{"formula": "ordinary Si-Si bond with one extra N, near the interface of Si4O5N2 with Si(001)", "case": "1.0 Å into the Si from interface 1", "xc": "DFT (r2SCAN)", "remark": "one site in one model; the same calculation in HSE06 missed its lab check", "trap energy E_T − E_V for the 0/-1 transition, referenced to the Si valence band [eV]": 0.16}
{"formula": "V_O defect in the interface region of Al2O3 on Si(001)", "case": "0.5 Å into the amorphous Al2O3 from interface 2, the lower (001) face of Si against Al2O3, at a site bonded to 1 Al + 1 Si", "xc": "DFT (r2SCAN)", "remark": "one site in one model; one charge is only metastable; includes a wider rearrangement of the stack; not converged with the cell's size; a lower structure may be missing; the same calculation in HSE06 missed its lab check", "trap energy E_T − E_V for the +2/0 transition, referenced to the Si valence band [eV]": -0.53}
{"formula": "interstitial Fe near the interface of SiO2 on Si(001) (model 2)", "case": "1.5 Å into the Si from interface 1, bonded to 4 O at charge +2, bonded to 6 Si at charge -2", "xc": "HISS", "remark": "one site in one model; one charge is only metastable; includes a wider rearrangement of the stack; the defect moves or rebonds away from this site; a charge may be bound only by the small cell", "trap energy E_T − E_V for the +1/0 transition, referenced to the Si valence band [eV]": 1.75}
{"formula": "H-decorated C_Si near the (001) Si–HfO2 interface", "case": "3.2 Å into the Si from interface 1, the upper (001) face of Si against HfO2", "xc": "hybrid DFT (HSE06)", "remark": "one site in one model; the passivant doesn't stay bonded at the defect; its depth differs with its charge; this method missed its lab check", "trap energy E_T − E_V for the +1/-1 transition, referenced to the Si valence band [eV]": 1.10}
{"formula": "Si vacancy near the interface of HfO2/SiO2 on Si (110)", "case": "0.8 Å into the Si from interface 1, the upper (110) face of Si against SiO2, at a site bonded to 1 O + 3 Si", "xc": "HISS", "remark": "one site in one model; one charge is only metastable; includes a wider rearrangement of the stack; the carrier is trapped on other atoms nearby; the same calculation in HSE06 missed its lab check", "trap energy E_T − E_V for the 0/-1 transition, referenced to the Si valence band [eV]": 1.63, "trap energy E_T − E_V for the -1/-2 transition, referenced to the Si valence band [eV]": 1.79}
{"formula": "Si3≡Si• center with its central Si replaced by B near the interface between Si2N2O and Si(001)", "case": "1.0 Å into the Si from interface 2", "xc": "TASK", "remark": "one site in one model; the same calculation in HSE06 missed its lab check", "trap energy E_T − E_V for the 0/-1 transition, referenced to the Si valence band [eV]": 0.71}
{"formula": "O vacancy near the interface of ZrO2 on SiO2 on Si(001)", "case": "0.1 Å into the amorphous SiO2 from interface 3, the second interface of SiO2 with ZrO2, at a site bonded to 3 Zr", "xc": "TASK", "remark": "one site in one model; the same calculation in HSE06 missed its lab check", "trap energy E_T − E_V for the +1/0 transition, referenced to the Si valence band [eV]": 0.35}